{"compound": "cotunnite (PbCl2)", "space_group": "Pnma, No. 62", "method": "r2SCAN", "cohesive energy [eV/atom]": 3.18, "experimental value": "cohesive energy 797.8 kJ/mol (298.15 K, atomisation enthalpy at 298 K)"}
{"compound": "cubic Laves phase LaRu2", "method": "r2SCAN", "cohesive energy [eV/atom]": 5.61}
{"compound": "sylvanite (AgAuTe4)", "method": "r2SCAN", "cohesive energy [eV/atom]": 2.64}
{"compound": "beta-YF3", "method": "r2SCAN+rVV10", "cohesive energy [eV/atom]": 6.29, "experimental value": "cohesive energy 6.14 eV per atom (heats of formation)"}
{"compound": "CrF3", "space_group": "R-3c, No. 167", "system": "r2SCAN+U relaxed structure", "method": "RPA", "cohesive energy [eV/atom]": 4.34, "experimental value": "cohesive energy 4.35 eV per atom (heats of formation)"}
{"compound": "antifluorite Li2Se", "space_group": "Fm-3m, No. 225", "method": "r2SCAN", "cohesive energy [eV/atom]": 3.32, "experimental value": "cohesive energy 3.34 eV per atom (heats of formation)"}
{"compound": "monoclinic GaTe", "method": "r2SCAN", "cohesive energy [eV/atom]": 2.99}
{"compound": "Cd4As2I3", "space_group": "Pa-3, No. 205", "method": "r2SCAN", "cohesive energy [eV/atom]": 2.00}